DFT results

a freestanding (010)-oriented monoclinic HfO₂ (P21/c) thin film with a thickness of 6 cation layers (NH₃ coverage of 2 per 26 Å² on each side) was studied in HSE06 on r²SCAN+rVV10 geometries (remark: not checked against measurements), where its γ_surf (mean of both faces, relative to the crystal and free NH3 at 0 K) equals 0.80 J/m2, its relative energy (references: bulk monoclinic P21/c and free NH₃, 0 K) equals 219.7 meV per cation and its [E(slab + n NH₃) − E(bare slab) − n E(NH₃)]/n equals -0.518 eV.

a free-standing (110) film of 6 cation layers cut from monoclinic (P21/c) ZrO2 (bare) was studied in r²SCAN on r²SCAN+rVV10 geometries (remark: not checked against measurements), where its γ_surf (mean of both faces) equals 1.48 J/m2, its energy with respect to the bulk monoclinic (P21/c) phase equals 593.3 meV per cation and its abs(E_vac(top face) − E_vac(bottom face)) equals 0.00 eV.

Within PBEsol on r²SCAN+rVV10 geometries, a free-standing (010) slab of antipolar orthorhombic (Pbca) Hf₀.₅Zr₀.₅O₂ with 6 cation layers (indices for lattice parameters 10.0, 5.2 and 5.1 Å, cation planes alternately Hf and Zr, ε_biaxial = +1.5%, pristine surfaces) (remark: not checked against measurements) is found to have a γ_surf (mean of both faces, relative to the equally strained crystal) of 1.55 J/m2, an E_rel (ref. bulk m-phase, P21/c, at zero strain) of 482.7 meV per cation, a bulk energy change from the unstrained monoclinic (P21/c) phase to the parent crystal at the slab's strain of 61.9 meV per cation and an abs(E_vac(top face) − E_vac(bottom face)) of 0.03 eV.